| Compound | System | Functional | Remark | Lower limit of log10 of the uptake rate on Cu(111) over that on SiOCH (150 °C) | Lower limit of log10 of the uptake rate on Cu(111) over that on SiOCH (250 °C) | Lower limit of log10 of the uptake rate on Cu(111) over that on SiOCH (350 °C) | Upper limit of log10 of the uptake rate on Cu(111) over that on SiOCH (150 °C) | Upper limit of log10 of the uptake rate on Cu(111) over that on SiOCH (250 °C) | Upper limit of log10 of the uptake rate on Cu(111) over that on SiOCH (350 °C) |
|---|---|---|---|---|---|---|---|---|---|
| bare Cu(111) surface versus a methylated amorphous SiO2 surface used to model SiOCH, with 2.8 Si-CH3 and 1.4 OH per nm² | initial uptake of HfCl4 after the inhibitor pyridine (100 Pa; a full layer wherever it stays), precursor at 10 Pa | transition-state theory on optB88-vdW//r2SCAN+rVV10 (no better than guessing on published processes) | r2SCAN+rVV10 missed its lab check on sticking probabilities; first steps on ideal surfaces, not a film's selectivity; one patch of a glass that a learned potential made; the limits are for a further step that takes 1 s or no time; the slab may have a lower form; this approach missed its lab check on selectivity; uptake on Cu(111) is rough | -8.0 | -9.0 | -9.5 | 0.1 | 0.5 | 1.0 |